Computed values

Q: What does GGA-PBEsol give for monolayer TaOBr2 (NbOI2 type) (optimized from a polar starting geometry) (remark: the same calculation in r2SCAN+rVV10 missed its lab check; it has no polar well)?
A: The metal off-centring along the M–O chain axis is 0.000 angstrom.